Computed values

crystal	symmetry	system	method	result
VSc$_{2}$AsO$_{8}$	I-4, tetragonal	-	GGA-PBEsol	V/N 10.3 Å3/atom
MoSnCu$_{6}$S$_{8}$	F-43m, cubic	at p = 8 GPa	LC-ωPBE	theoretical smallest direct gap 6.646 eV